C14H18I2N2P2 (space group P21) by r2SCAN+rVV10 -> per-atom electron population of the occupied C(2p) states 2.9, band center ε_2p − E_VBM of occupied C states -5.47 eV, per-atom electron population of the occupied H(1s) states 0.7, band center ε_1s − E_VBM of occupied H states -5.90 eV, per-atom electron population of the occupied P(3p) states 2.5, band center ε_3p − E_VBM of occupied P states -4.46 eV
Ce2C2Cl (space group C2/c) by r2SCAN -> magnetization M 0.00 μB/atom
CuTi(PO4)2 (space group P21/m) by HSE06 -> theoretical VBM–CBM gap 4.08 eV
Sn4Cu4Sr3 (space group I-43m) by r2SCAN -> mean net atomic charge of Sr from Bader analysis 1.33 e, mean net atomic charge of Cu from Bader analysis -0.28 e, mean net atomic charge of Sn from Bader analysis -0.72 e
CuAsOSe (space group P21) by r2SCAN -> elastic shear modulus 15.9 GPa, Young's modulus 39.2 GPa, Poisson's ratio (μ) 0.23, D_calc 5.20 g/cm³, hydrostatic bulk modulus 22.0 GPa, A^U 1.7
MnCo8S8 (space group Fm-3m) by r2SCAN -> local magnetic moment on Mn 3.72 Bohr magnetons
Cu2SrSiSe4 (space group I222) by HSE06 -> theoretical VBM–CBM gap 1.31 eV
ordered ZnI0.5Br1.5 (space group Pmm2) by r2SCAN + SOC -> valence-band spin splitting 0.00 meV, coefficient α of the SOC-induced valence-band spin splitting 0.08 eV Å, conduction-band spin splitting 0.00 meV, coefficient α of the linear-in-k spin splitting in the conduction band 0.07 eV Å
hexagonal Laves phase V2Zr by r2SCAN -> bare conduction-electron plasma energy Ep 2.95 eV, smallest eigenvalue of the unscreened plasma frequency tensor 2.58 eV, position of the lowest plasmon resonance 9.68 eV, plasmonic figure of merit −ε′/ε″ at 633 nm 0.10, total solar absorptance of an opaque surface 37 %, luminous transmittance T_lum for a 10 nm thin film 15 %
MoCrSr4O8 (space group C2/m) by r2SCAN+U -> bulk elastic modulus 138 GPa
AgCs5O2Se (space group P4/mmm) by r2SCAN+rVV10 -> closest Ag–O contact distance 2.00 Å, closest Cs–O contact distance 2.87 Å, closest Cs–Se contact distance 3.82 Å
UThMgO6 (space group P-31c) by r2SCAN -> magnitude of the Th quadrupole coupling constant 731 MHz, highest-frequency Th NQR line 219 MHz, Vzz at the U nucleus 23.7 ×10²¹ V/m², electric field gradient asymmetry η at the uranium nucleus 0.00, Vzz at the O nucleus -1.34 ×10²¹ V/m², electric field gradient asymmetry η at the oxygen nucleus 0.81
Ca3Pd3Pt (space group Cmcm) by r2SCAN -> abs. cross section per particle volume (small sphere in water, 400–700 nm) 21 μm²/μm³, abs. cross section per particle volume (small sphere in water, 700–1350 nm) 7.3 μm²/μm³
Zr2NiPt (space group P21/m) by r2SCAN -> mean net atomic charge of Zr from Bader analysis 1.64 e, mean net atomic charge of Ni from Bader analysis -1.19 e, mean net atomic charge of Pt from Bader analysis -2.08 e
LaC (space group C2/m) by r2SCAN+rVV10 -> per-atom electron population of the occupied La(5d) states 1.9, La 5d-band center vs. EF (occupied states) -2.25 eV, per-atom electron population of the occupied La(4f) states 0.1, La 4f-band center vs. EF (occupied states) -2.22 eV, per-atom electron population of the occupied C(2p) states 2.9, C 2p-band center vs. EF (occupied states) -4.14 eV
InBaLiSb2 (space group I-4m2) by r2SCAN+rVV10 -> formation energy -0.83 eV per atom